a (100)-oriented Cu$_{5}$Pt$_{2}$Ge surface in Pbam (7.9 Å film) was studied in HSE06, where its work function Φ equals 4.51 eV.
The (10-10) surface of LuCuIn in P-62m (18.9 Å film) was studied in AM05, where its work function Φ equals 3.04 eV.
Within r²SCAN, a (10$\bar{1}$0)-oriented Pd$_{7}$Rh$_{2}$ surface in P$\bar{3}$1m (4.1 Å film) is found to have a work function Φ of 4.55 eV.
a (100)-oriented Y$_{3}$AsS$_{2}$ surface in Immm (7.9 Å film) was studied in HSE06, where its work function Φ equals 2.80 eV.
a (11$\bar{2}$0)-oriented Al$_{2}$Ag$_{2}$Co surface in R3m (7.0 Å film) was studied in PBEsol, where its work function Φ equals 4.33 eV.
a (111)-oriented Co$_{8}$N surface in Fm$\bar{3}$m (4.1 Å film) was studied in PBEsol, where its work function Φ equals 5.29 eV.
A (110)-oriented film of Ti$_{2}$CO (about 8 Å thick) was studied in rev-vdW-DF2, where its work function Φ equals 3.32 eV.
a (100)-oriented Ni$_{4}$MnGe surface in C2/m (7.5 Å film) was studied in PBEsol, where its work function Φ equals 4.59 eV.
Within AM05, a (0001) film of Fe (about 8 Å thick) is found to have a work function Φ of 4.95 eV.
Within HSE06, a (11$\bar{2}$0)-oriented HfYN$_{2}$ surface in R$\bar{3}$m (9.8 Å film) is found to have a work function Φ of 2.80 eV.
a (110)-oriented InAuSb surface in F$\bar{4}$3m (9.4 Å film) was studied in WC, where its work function Φ equals 4.24 eV.
a (001)-oriented Sn$_{2}$Ca$_{4}$N surface in I4$_{1}$/amd (7.2 Å film) was studied in HSE06, where its work function Φ equals 3.34 eV.
a (110)-oriented Pd$_{2}$Sr$_{2}$Ba surface in Cmc2$_{1}$ (13.2 Å film) was studied in PBEsol, where its work function Φ equals 2.60 eV.
Within HSE06, a (10$\bar{1}$0)-oriented Pd$_{2}$RhY$_{3}$Mg$_{3}$ surface in P$\bar{6}$2m (12.6 Å film) is found to have a work function Φ of 2.99 eV.
Within HSE06, a (101)-oriented La$_{4}$Ca$_{3}$ surface in I4/mmm (11.1 Å film) is found to have a work function Φ of 2.82 eV.
a (0001)-oriented Zn$_{2}$Pt$_{3}$Ti$_{2}$ surface in R$\bar{3}$m (13.2 Å film) was studied in LDA, where its work function Φ equals 4.74 eV.
Within r2SCAN+rVV10, a (010)-oriented Cu$_{2}$Mg$_{5}$Ca surface in Immm (4.1 Å film) is found to have a work function Φ of 3.23 eV.
Within HSE06, a (110)-oriented Al$_{5}$Ta$_{4}$ surface in I4/mmm (12.5 Å film) is found to have a work function Φ of 4.53 eV.
a (10$\bar{1}$0)-oriented In$_{6}$CuSb$_{2}$ surface in P$\bar{6}$2m (6.8 Å film) was studied in r²SCAN, where its work function Φ equals 4.24 eV.
a (110)-oriented CuPtCo surface in P4mm (7.6 Å film) was studied in r²SCAN, where its work function Φ equals 4.91 eV.
a (110)-oriented AuV$_{2}$S$_{4}$ surface in Imm2 (9.2 Å film) was studied in PBEsol, where its work function Φ equals 4.67 eV.
Within LDA, a (110) film of WIr2Al (about 10 Å thick) is found to have a work function Φ of 4.85 eV.
a (110)-oriented AuMoZr$_{2}$ surface in P4/mmm (9.6 Å film) was studied in optB88-vdW, where its work function Φ equals 4.42 eV.
Within PBEsol, a (101)-oriented Ga$_{5}$PdRh$_{4}$ surface in P4/mmm (11.6 Å film) is found to have a work function Φ of 4.16 eV.
A (100)-oriented film of zirconium monosulfide (ZrS) (about 9 Å thick, with O for the outermost S) was studied in HISS, where its work function Φ equals 3.21 eV.
Within HSE06, a (110)-oriented Co$_{2}$RuGeSi$_{2}$ surface in P4mm (6.1 Å film) (remark: doubtful) is found to have a work function Φ of 4.67 eV.
Within PBEsol+SOC, the (001) surface of cerium fluorosulfide (CeSF) in P4/nmm (13.8 Å film) is found to have a work function Φ of 4.52 eV.
A (100)-oriented film of WTi$_{2}$B$_{2}$ (about 9 Å thick (on the ordered crystal's own axes), with Hf for the outermost Ti) was studied in PBEsol, where its work function Φ equals 3.72 eV.
Within r²SCAN, a (100)-oriented CoFe$_{8}$ surface in I4/mmm (8.4 Å film) is found to have a work function Φ of 3.68 eV.
Within PBEsol, a (10$\bar{1}$0)-oriented Zn$_{2}$Sr surface in P6$_{3}$/mmc (5.0 Å film) is found to have a work function Φ of 2.51 eV.
a (001)-oriented CoBa$_{2}$N$_{2}$ surface in I4/mmm (12.7 Å film) was studied in r²SCAN (remark: doubtful), where its work function Φ equals 1.51 eV.
a (100)-oriented ZnPt$_{2}$Rh surface in I4/mmm (7.7 Å film) was studied in HSEsol (remark: doubtful), where its work function Φ equals 5.22 eV.